Calculated properties

monoclinic HfTi₃O₅ in P2₁/c was studied in r2SCAN+U, where its ΔEf equals -2.97 eV/atom.

Within r2SCAN, the (0 2 1) facet of orthorhombic SrBeSi₅ in Cmc2₁ is found to have an E_surf of 1.02 J m⁻².

Within r2SCAN, orthorhombic ZrNbMoN₅ in Pnma (spin-restricted) is found to have a volume per atom of 13.3 Å3/atom.

The (1 0 1) facet of tetragonal V₉InSn₂ in P4/mmm was studied in r2SCAN, where its E_vac − EF equals 3.56 eV.